LaPd6Ga4 [P-6m2] by r2SCAN -> colour CIELAB (L*) 78, colour CIELAB (a*) -1, colour CIELAB (b*) 1, colour CIELAB (C*) 1
La4CoAu2 [C2/m, no. 12] by r2SCAN -> unscreened plasma energy of free electrons 2.73 eV, least unscreened plasma energy over polarisations 2.27 eV, lowest plasmon 11.24 eV, plasmonic quality −ε1/ε2 at 633 nm 0.34, sunlight absorbed by an opaque piece 39 %, daylight through a 10 nm film 29 %
K2Zr(IO3)6 [R-3] by r2SCAN -> elastic constant (C15) 8.5 GPa
CuAu6Zn2 [P42/mnm] by r2SCAN -> volume 16 Å³/atom